Simulation summary

compound; space group; case; functional; remark; result
MnAuO3; P21/m; -; r2SCAN; not the ground state; shortest distance between two atoms 1.914 Å
As2S2Se; #14; two-dimensional (2D) nanosheet, 2 layers; HSE06+D3; -; "mean distance to the nearest neighbour 2.277 Å; height between the outermost atoms 8.100 Å; mean spacing of the layers 4.702 Å"
La4AsPTe2; #25; -; r2SCAN+D4; -; calculated band gap 0.00 eV
In2PAs; #156; neutral As vacancy defect (Vac_As) (site 3 of 4), 48-atom cell; r2SCAN+D3(BJ)-ATM; -; largest spin moment on one atom 0.091 μB